We ran PBE0-D3(BJ)//ωB97X-D3(BJ) on the gas-phase dissociation AcOnBu → CH3CH2CH2CH2O + CH3CO (parent molecule: butyl acetate) (remark: not checked against measurements) and found that its 0 K bond dissociation energy is 4.09 eV.

When the gas-phase dissociation ZnCl2(thf) → ZnCl2 + THF (thf: tetrahydrofuran) is calculated with PBE0-D3(BJ)//ωB97X-D3(BJ) (remark: not checked against measurements), the 0 K bond dissociation energy is 0.76 eV.

When the reaction MoF2(OH)(g) → MoF2(g) + OH(g) is calculated with B2GP-PLYP-D3(BJ)//ωB97X-D3(BJ) (remark: not checked against measurements), the 0 K bond dissociation energy is 4.46 eV.

When the gas-phase dissociation AlF3(thf) → AlF3 + THF (thf: tetrahydrofuran) is calculated with PBE0-D3(BJ)//ωB97X-D3(BJ) (remark: not checked against measurements), the 0 K bond dissociation energy is 1.63 eV.

We ran ωB97M-V//ωB97X-D3(BJ) on the reaction PCl2(SH)(g) → PCl2(g) + SH(g) (remark: not checked against measurements) and found that its 0 K bond dissociation energy is 2.66 eV.

When the gas-phase dissociation Mo(NtBu)2F2 → Mo(NtBu)F2 + NtBu is calculated with r²SCAN-D4//ωB97X-D3(BJ) (remark: not checked against measurements), the 0 K bond dissociation energy is 4.62 eV.

We ran ωB97M-V//ωB97X-D3(BJ) on the reaction RhCl2(NH2)(g) → RhCl2(g) + NH2(g) (remark: not checked against measurements; unsure, as CCSD(T) disagrees; a ground state's spin is unsure) and found that its 0 K bond dissociation energy is 1.96 eV.

We ran r²SCAN-D4//ωB97X-D3(BJ) on the reaction RhClBr(g) → RhCl(g) + Br(g) (remark: not checked against measurements) and found that its 0 K bond dissociation energy is 2.99 eV.

When the gas-phase dissociation TaF5(SMe2) → TaF5 + Me2S is calculated with ωB97M-V//ωB97X-D3(BJ) (remark: not checked against measurements), the 0 K bond dissociation energy is 1.00 eV.

When the gas-phase dissociation Ru(allyl)Cl(CO)3 → Ru(allyl)(CO)3 + Cl is calculated with r²SCAN-D4//ωB97X-D3(BJ) (remark: not checked against measurements), the 0 K bond dissociation energy is 3.43 eV.

We ran B2GP-PLYP-D3(BJ)//ωB97X-D3(BJ) on the gas-phase dissociation SbHMe → SbMe + H (remark: not checked against measurements) and found that its 0 K bond dissociation energy is 2.53 eV.

When the reaction AlH(NH3)(g) → AlH(g) + NH3(g) is calculated with PBE0-D3(BJ)//ωB97X-D3(BJ) (remark: not checked against measurements), the 0 K bond dissociation energy is 0.58 eV.